Calculated properties

compound, case, theory, remark, result
a free-standing (010) film of 6 cation layers cut from antipolar orthorhombic (Pbca) HfO2, "indexed on a 10.0 × 5.2 × 5.0 Å cell, with 2 HF taken up on each face per 50 Å² cell", r2SCAN+rVV10, not checked against measurements, "mean cation–anion bond length in cation layer 1 (numbered from the surface, average of the two faces) 2.096 Å; mean cation–anion bond length in cation layer 2 (numbered from the surface, average of the two faces) 2.131 Å; mean cation–anion bond length in cation layer 3 (numbered from the surface, average of the two faces) 2.132 Å"
a free-standing (110) film of 4 cation layers cut from rutile (P42/mnm) SnO2, "2×1 cell, with 2 HF taken up on each face per 43 Å² cell", r2SCAN+rVV10, not checked against measurements, "mean cation–anion bond length in cation layer 1 (numbered from the surface, average of the two faces) 2.060 Å; mean cation–anion bond length in cation layer 2 (numbered from the surface, average of the two faces) 2.062 Å"
"substrate-free ZrO2 film 12 cation layers thick, cut parallel to the (201) plane of the antipolar Pbca crystal", "indices in the a, b, c = 10.1, 5.3, 5.1 Å setting, adsorbate-free", r2SCAN+rVV10, not checked against measurements, "mean cation–anion bond length in cation layer 1 (numbered from the surface, average of the two faces) 2.062 Å; mean cation–anion bond length in cation layer 2 (numbered from the surface, average of the two faces) 2.150 Å; mean cation–anion bond length in cation layer 3 (numbered from the surface, average of the two faces) 2.167 Å; mean cation–anion bond length in cation layer 4 (numbered from the surface, average of the two faces) 2.151 Å; mean cation–anion bond length in cation layer 5 (numbered from the surface, average of the two faces) 2.150 Å; mean cation–anion bond length in cation layer 6 (numbered from the surface, average of the two faces) 2.151 Å"